DFT results

formula  symmetry  system  method  remark  result
cubic In2O3  -  N at the O position, M_tot = 2 μ_B at q = +3, M_tot = 1 μ_B at q = +2  HSE06  the host also self-traps holes; such barriers missed their lab check, and real ones can be far lower  classical h⁺ capture barrier (CCD curve crossing, q_initial = +2) 0.00 eV
Ta  P42/mnm  dissolved Ni  optB86b-vdW on r²SCAN geometries  the same calculation in r2SCAN missed its lab check; this route is in doubt  equilibrium interstitial diffusion activation energy Q, measured from its lowest-energy site 2.78 eV
4H-SiC  -  pair made of vanadium at the Si position and Cl at the C position, 4H polytype, charge -1, spin 3/2, on the hexagonal site of C and the hexagonal site of Si, about Cs symmetry, nucleus: Si with 4 C at 1.85 to 1.90 Å, 2.78 Å from the atom with the most spin, mean of 2 alike  r²SCAN on HSE06 geometries  the isotropic part lacks core polarization  ²⁹Si isotropic hyperfine coupling constant -8.08 MHz; axial component b of the ²⁹Si hyperfine tensor (A∥ = a + 2b) 0.80 MHz
ZrSSe/PtSe2 heterobilayer (ZrSSe on top, Se-Zr-S from the bottom) with the top layer slid 7/12 of the long cell diagonal from AbC CbA stacking  -  site labels read bottom to top with capitals for anions, layers strained to one common lattice, AbC AcB stacking at 1/3  r²SCAN+rVV10  not checked against measurements  total energy relative to the AbC AcB stacking -4.48 meV per unit cell; vertical distance between the nearest atomic planes of adjacent layers 3.151 Å; change in electrostatic potential from the bottom vacuum to the top vacuum 21.2 mV
an extra Rh atom in amorphous sp²-bonded BN  -  charge +1, Fermi level at mid-gap, mean over cells' lowest sites  PBEsol on r²SCAN geometries  not checked against measurements; the glass is a bond-switching model; the guest binds to a flaw of the glass in some cells; the glass settled further in some cells  solution energy referenced to bulk Rh 1.63 eV; solution energy relative to a free Rh atom -5.04 eV
interstitial O near the interface of SiO2 on Si0.75Ge0.25(110) strained to Si  -  3.3 Å into the amorphous SiO2 from interface 1, bonded to 2 Si at charge 0, bonded to 2 Si at charge -2  HSE06  one site in one model; its rebonding leaves an atom further out short of a bond; this method missed its lab check  trap energy E_T − E_V for the 0/-1 transition, with respect to the Si0.75Ge0.25 valence band 0.41 eV; E_c − E(0/-1), Si0.75Ge0.25 0.49 eV; (0/-1) charge transition level above the VBM of amorphous SiO2 4.22 eV; thermodynamic transition level (0/-1), energy below the conduction band minimum of amorphous SiO2 3.25 eV
baddeleyite-type HfO2  -  pair made of S at the O position and C at the O position, charge -1, spin 1/2, on the O site with 4 Hf at a mean 2.20 Å and the O site with 3 Hf at a mean 2.08 Å, about C1 symmetry, nucleus: S with 4 Hf at 2.37 to 3.02 Å, 1 C at 2.39 Å and 1 O at 2.70 Å, part of the defect, 2.39 Å from the atom with the most spin  HSE06  this charge is never the stable one  net unpaired spin inside the atomic Voronoi polyhedron 0.209 electrons; s-orbital spin population in the atom's PAW sphere 0.013 electrons; p-orbital spin population in the atom's PAW sphere 0.117 electrons; d-projected spin magnetization within the atom's PAW sphere 0.013 electrons
a-SiO2 (4.1 OH/nm²)  -  band of the O-H stretch of OH bonded to Si (one mode per cell) at the reacting site after the step (O)2Hf(NEtMe)2* + H2O → (O)2Hf(NEtMe)(OH)* + HNEtMe (earlier: Hf(NEtMe)4 binds at O-H and loses NEtMe as HNEtMe, then the grafted group loses NEtMe as HNEtMe to another O-H), A_cell = 1.5 nm²  PBEsol  not checked against measurements; one small patch, and a learned potential made the glass; the product may have lower forms  surface-normal component of the infrared intensity per cell 25 km/mol
Co  P63/mmc  in biaxial tension in (10-10), equal strains in the plane, free along its normal  PBEsol  past the first instability in PBEsol  lowest Christoffel eigenvalue ρv² over all propagation directions (8% biaxial strain) 14.6 GPa; lowest Christoffel eigenvalue ρv² over all propagation directions (10% biaxial strain) -10.8 GPa
the reaction Co(CH2CHCH2)(CO)3* → Co(CH2CHCH)(CO)3* + H* on Si-terminated CoSi2(111) precovered with 8.1 H per nm²  -  1.49 nm² cell  rev-vdW-DF2  this method missed its lab check on clean surfaces' barriers; the layer has a lower arrangement that the search missed; the barrier may be far too high, as the path may not begin at the reactant's lowest pose; it binds differently on the clean surface  change in apparent activation energy relative to the clean surface, both measured from the gas phase 0.26 eV
HfB2  P6/mmm, #191  vanadium diffusion by exchange with a vacancy, substitutional on the Hf site, paired with V_Hf  PBEsol on r²SCAN geometries  the same calculation in r2SCAN missed its lab check; may not be converged with the cell's size  extrinsic diffusion activation energy (fixed vacancy concentration) 5.87 eV
amorphous In-Ga-Zn-O (In:Ga:Zn = 2:3:1)  -  O atom (bonded to 2 In, 1 Ga and 1 Zn; 3.45 Å from the defect) at interstitial H (charge -1; as H on metal; nearest metals In at 1.8 Å, In at 2.1 Å, Ga at 2.7 Å, Ga at 2.8 Å and In at 3.2 Å)  r2SCAN  not checked against measurements; a learned potential made the glass; the structure isn't a minimum in HSE06; usually not the lowest form at this charge; includes a lasting rearrangement of the glass; without the cell's charged background, about 0.2 eV higher per unit of positive charge; with the core hole its sign may differ  initial-state O 1s core-level binding energy shift relative to the O average in the defect-free film 0.04 eV; initial-state O 1s core-level binding energy shift relative to the same atom in the defect-free structure 0.14 eV
RuSi  Pm-3m, #221  under negative hydrostatic pressure  r2SCAN  past the first instability in r2SCAN  relative volume change at 6% mean linear strain 19.1 %; relative volume change at 8% mean linear strain 26.0 %; relative volume change at 10% mean linear strain 33.1 %; relative volume change at 12% mean linear strain 40.5 %; relative volume change at 14% mean linear strain 48.2 %; relative volume change at 16% mean linear strain 56.1 %
HfO2 on SiO2 (both amorphous)  -  O atom (bonded to 3 Hf at 2.01 to 2.14 Å; 2.9 Å from the defect's centre; 2.4 Å into the amorphous HfO2 from the interface) at an O vacancy with added 2 H (charge 0; 0.6 Å into the amorphous HfO2 from the interface) in a stack  HSE06  one small model of the interface; includes a wider rearrangement of the stack  oxygen partial atomic charge (IAO scheme, ground state) -0.77 e
decomposition of SiHCl3* to SiHCl2* + Cl* over silicon-terminated NiSi2(111) with preadsorbed nickel (15.6 atoms/nm²)  -  lateral cell area: 1.15 nm²  harmonic transition-state theory on rev-vdW-DF2  this method missed its lab check on clean surfaces' barriers; may be too fast, as any rise to the separated fragments isn't counted; a reactant or product has no intact minimum  log10 k_b (s⁻¹ per site, unit coverages) at 300 °C 6.9
amorphous Ga2O3  -  Ga atom (bonded to 5 O; 3.13 Å from the defect) at an O vacancy (charge 0; the missing O was bonded to 4 Ga; nearest metals Ga at 2.0 Å, Ga at 2.1 Å, Ga at 2.3 Å, Ga at 2.3 Å and Ga at 3.1 Å)  r2SCAN  such values missed their lab check; a learned potential made the glass  ⁷¹Ga C_Q 17.4 MHz; EFG asymmetry parameter η 0.89
sinoite (Si2N2O)  -  Cr at the Si position, charge +1, spin 1/2, about C1 symmetry, nucleus: O with 1 Si at 1.65 Å and 1 Cr at 1.70 Å, 1.7 Å from the atom with the most spin  r²SCAN on HSE06 geometries  -  e²qQ/h for ¹⁷O -3.78 MHz; net unpaired spin inside the atomic Voronoi polyhedron 0.013 electrons
C  Fd-3m, #227  Ti_C at the 30° Shockley partial, Burgers vector 1/6⟨112⟩, line along ⟨110⟩, glide plane (111), core structure: glide set, with its core atoms paired along the line, one defect per 10.1 Å of line  HSE06 on r²SCAN geometries  not checked against measurements  equilibrium charge state q at the dislocation core for E_F = E_VBM + E_g/2 0.00 e; most stable charge state in the bulk with the Fermi level at mid-gap 0.00 e; Fermi level above the bulk VBM at which the defect at the core changes between charge states 0 and -1 3.87 eV; Fermi level above the bulk VBM at which the defect at the core changes between charge states -1 and -2 4.42 eV; ε(0/-1) − E_VBM in the bulk 4.20 eV
protolysis reaction ZrCl4(g) + (CH3)3CNH2(g) → Zr((CH3)3CNH)Cl3(g) + HCl(g)  -  -  ωB97M-V//ωB97X-D3(BJ)  this method missed its lab check on transition metals' reaction enthalpies  enthalpy of reaction at 298 K 57.4 kJ mol⁻¹; free enthalpy of reaction Δ_rG at 100 °C and 1 bar 62.4 kJ mol⁻¹; free enthalpy of reaction Δ_rG at 200 °C and 1 bar 64.3 kJ mol⁻¹; free enthalpy of reaction Δ_rG at 300 °C and 1 bar 66.3 kJ mol⁻¹; free enthalpy of reaction Δ_rG at 400 °C and 1 bar 68.2 kJ mol⁻¹
GeSe glass  -  reaction Ge-Se + H2 → Ge-H + H-Se of one molecule with one Ge-Se bond, at one 2.38 Å bond picked as typical, with the attacked Ge bonded to 2 Se and 2 Ge, and the leaving Se to 2 Ge at an angle of 105° to the bond, with the molecule beside it, before it reacts  r²SCAN+rVV10  a learned potential made the glass  Ge(attacked)–Se(leaving) distance 2.38 Å; distance between the attacked Ge and the attacking H of the molecule 2.91 Å; internuclear distance r between the attacking and transferred H atoms of the molecule 0.75 Å; distance between the leaving-group selenium and the transferring hydrogen 2.62 Å
(100) face of germanium in the 2×1 reconstruction, with each dimer passivated by one OH and one H and OH confined to one side of the row  -  etch step (*Ge)2(*GeH)Ge(OH) + HF(g) + HF(g) → (*Ge)(*GeH)GeF(OH) + *GeH + HF(g) (HF breaking the Ge-Ge back bond, with a second HF as the proton's relay), reacting Ge with initial Ge–O 1.80 Å and Ge–Ge 2.44, 2.45, 2.52 Å, 2.44 Å bond cleaved, 1.28 nm² supercell  HSE06-D3(BJ)//r²SCAN+rVV10  not checked against measurements  coadsorption energy E_coads of both reactant molecules (negative = bound) -1.55 eV; ΔE_rxn with reactants and products at infinite separation 0.10 eV; net energy change from separated reactants to separated products at the best site located 0.06 eV; ΔE_rxn from isolated reactants to adsorbed products (before desorption) -0.44 eV; desorption energy E_des of the volatile product 0.54 eV
pyridine adsorbed on β-Si3N4(10-10) with 4.5 NH2 and 4.5 NH per nm²  -  coverage 0.76 per nm², intact  r²SCAN+rVV10  -  shortest hydrogen bond donated by surface N-H groups, H···N distance 2.19 Å
CoSi  P213, #198  P interstitial defect, P kicks out one Si and occupies its site, P2 partial pressure of 1 bar, neglecting compound formation  PBEsol on rescaled r²SCAN geometries  not checked against measurements  log10 of the phosphorus solubility (atoms per host atom) at 100 °C -64.2; log10 of the phosphorus solubility (atoms per host atom) at 400 °C -37.7; log10 of the phosphorus solubility (atoms per host atom) at 800 °C -25.3
lattice diffusion of Re in Rh  -  -  PBEsol  the same calculation in r2SCAN missed its lab check; not relaxed in its magnetic state  overall diffusion activation energy (migration plus any defect formation) 4.83 eV